First-principles data

DFT-r2SCAN run on PdS2V [#187], neutral v(Pd), 36 atoms per supercell finished: density of states within about 0.4 eV of the Fermi level = 0.626 states/eV per atom
DFT-PBEsol run on shandite-type Co3Se2Sn2, neutral V(Se), 28 atoms per supercell finished: density of states within about 0.4 eV of the Fermi level = 0.707 states/eV per atom, spin polarisation near the Fermi level = -1.63 %, net spin moment of the cell = 3.622 μB, largest spin moment on one atom = 0.767 μB
DFT-PBEsol run on Ba4Sb3 [#220], Sr(Ba), substituted fraction x = 1/16 finished: density of states within about 0.4 eV of the Fermi level = 0.893 states/eV per atom
DFT-PBEsol run on CaAg2In2 [Fmmm], Ga substituting for In (5-fold site), 1 in 12 finished: density of states within about 0.4 eV of the Fermi level = 0.448 states/eV per atom
DFT-r2SCAN run on HfNbTi2O8 [C222], neutral O vacancy (next to 1 Hf and 2 Ti), 36-atom cell finished: density of states within about 0.4 eV of the Fermi level = 0.362 states/eV per atom, spin polarisation near the Fermi level = 63.54 %, net spin moment of the cell = 2.881 μB, largest spin moment on one atom = 0.368 μB
DFT-HSE06 run on C2SbSc3 [#194], neutral V(Sb), 36 atoms per supercell (remark: doubtful: the average over energy may be far from the value at the Fermi level itself, and can even change the other way) finished: density of states within about 0.4 eV of the Fermi level = 0.422 states/eV per atom
vdW-DF2 run on Al3Cu3Pt [#160] finished: density of states within about 0.4 eV of the Fermi level = 0.336 states/eV per atom
vdW-DF-cx run on BiMg2Pd [#123] finished: density of states within about 0.4 eV of the Fermi level = 0.350 states/eV per atom
rev-vdW-DF2 run on C2GaZr4 [#63] finished: density of states within about 0.4 eV of the Fermi level = 0.518 states/eV per atom
DFT (LDA) run on CSnTi3 [#63], neutral V(Ti) (15-fold site), 30 atoms per supercell finished: density of states within about 0.4 eV of the Fermi level = 0.753 states/eV per atom
DFT-HSE06 run on Sc9Ga3O2 [P-3m1], neutral Ga vacancy (site 2 of 2), 28-atom cell finished: density of states within about 0.4 eV of the Fermi level = 0.728 states/eV per atom
r2SCAN+D3(BJ) run on Al2Pd2Ti3 [#166], neutral C(i), 28 atoms per supercell finished: density of states within about 0.4 eV of the Fermi level = 0.534 states/eV per atom, spin polarisation near the Fermi level = 22.64 %, net spin moment of the cell = 14.69 μB, largest spin moment on one atom = 1.174 μB
BEEF-vdW run on AlCu4La [#65] finished: density of states within about 0.4 eV of the Fermi level = 0.529 states/eV per atom
DFT-HSE06 run on Sn2Si5C [Pm], neutral C vacancy, 32-atom cell finished: density of states within about 0.4 eV of the Fermi level = 0.148 states/eV per atom
optB88-vdW run on CaNi4Sn6 [#121] finished: density of states within about 0.4 eV of the Fermi level = 0.547 states/eV per atom
DFT (LDA) run on In3Te4 [#166], Cd(In) (site 1 of 2), substituted fraction x = 1/12 (remark: doubtful) finished: density of states within about 0.4 eV of the Fermi level = 0.279 states/eV per atom
vdW-DF2 run on CuPt7 [#225], Mg(Pt) (next to 2 Cu and 10 Pt), substituted fraction x = 1/28 finished: density of states within about 0.4 eV of the Fermi level = 1.081 states/eV per atom
DFT-PBEsol run on GaIr2Ni4Si [#115], In(Si), substituted fraction x = 1/4 finished: density of states within about 0.4 eV of the Fermi level = 1.072 states/eV per atom, spin polarisation near the Fermi level = -17.31 %, net spin moment of the cell = 5.768 μB, largest spin moment on one atom = 0.547 μB
r2SCAN+rVV10 run on Fe2Hf3Ni [#123] finished: density of states within about 0.4 eV of the Fermi level = 0.679 states/eV per atom
DFT-PBEsol run on HfOZr [#156], neutral Zr(Hf), 27 atoms per supercell finished: density of states within about 0.4 eV of the Fermi level = 0.328 states/eV per atom
DFT-r2SCAN run on C54 Si2Ti [#70], Ca(Ti), substituted fraction x = 1/12 finished: density of states within about 0.4 eV of the Fermi level = 0.385 states/eV per atom
DFT-r2SCAN run on Cl4Cs2I2Ir [#139] finished: density of states within about 0.4 eV of the Fermi level = 0.638 states/eV per atom, spin polarisation near the Fermi level = -40.95 %, largest spin moment on one atom = 0.549 μB
DFT-PBEsol run on AlIrMn2 [#216] (remark: doubtful) finished: density of states within about 0.4 eV of the Fermi level = 0.508 states/eV per atom, spin polarisation near the Fermi level = 73.45 %, largest spin moment on one atom = 2.853 μB
DFT-r2SCAN run on CuPt12Rh3 [#123] finished: density of states within about 0.4 eV of the Fermi level = 1.385 states/eV per atom, shear modulus (Hill average) = 81.53 GPa, Young's modulus (Hill average) = 222.0 GPa, elastic constant C11 = 350.6 GPa, elastic constant C12 = 226.5 GPa, elastic constant C13 = 225.2 GPa
BEEF-vdW run on Fe5Pt2Rh [#139], Ni(Rh), substituted fraction x = 1/4 finished: density of states within about 0.4 eV of the Fermi level = 1.040 states/eV per atom, spin polarisation near the Fermi level = -32.58 %, net spin moment of the cell = 59.22 μB, largest spin moment on one atom = 2.756 μB
N12 run on Cu3In2PdZr2 [#115], neutral Zr(In), 32 atoms per supercell finished: density of states within about 0.4 eV of the Fermi level = 0.425 states/eV per atom
DFT-r2SCAN run on Sc3Se2Te2 [#2], Y(Sc) (next to 3 Se and 3 Te), substituted fraction x = 1/12 finished: density of states within about 0.4 eV of the Fermi level = 0.360 states/eV per atom
rev-vdW-DF2 run on MoSe4Ti [#12] finished: density of states within about 0.4 eV of the Fermi level = 0.617 states/eV per atom
DFT-PBEsol run on Au8Hf2Zn [#71] finished: density of states within about 0.4 eV of the Fermi level = 0.309 states/eV per atom, shear modulus (Hill average) = 37.07 GPa, Young's modulus (Hill average) = 103.3 GPa, Poisson's ratio (Hill average) = 0.393, longitudinal speed of sound in a polycrystal = 3.509 km/s, transverse speed of sound in a polycrystal = 1.471 km/s
DFT-r2SCAN run on L12 Pd3V, Y(Pd), substituted fraction x = 1/24 (remark: doubtful) finished: density of states within about 0.4 eV of the Fermi level = 0.798 states/eV per atom, spin polarisation near the Fermi level = 63.68 %, net spin moment of the cell = 15.53 μB
DFT-r2SCAN run on AlCaZn [#12], neutral O(i), 36 atoms per supercell finished: density of states within about 0.4 eV of the Fermi level = 0.422 states/eV per atom
DFT-HSE06 run on Co2FeSi [#225], Cd(Co), substituted fraction x = 1/16 finished: density of states within about 0.4 eV of the Fermi level = 0.158 states/eV per atom, spin polarisation near the Fermi level = 22.66 %, net spin moment of the cell = 50.92 μB, largest spin moment on one atom = 3.408 μB